{"compound": "β-Si₃N₄", "space_group": "P6₃/m", "system": "C replacing Si paired with Mg replacing Si, charge -2", "method": "r²SCAN", "Bader charge on a single N atom at 0.9 Å from the defect centre [e]": -1.82, "Bader charge on a single N atom at 2.1 Å from the defect centre [e]": -1.86, "Bader charge on a single N atom at 2.4 Å from the defect centre [e]": -2.28, "Bader charge on a single Si atom at 2.5 Å from the defect centre [e]": 3.08, "Bader charge on a single Si atom at 2.6 Å from the defect centre [e]": 3.07, "Bader charge on a single N atom at 2.6 Å from the defect centre [e]": -2.20}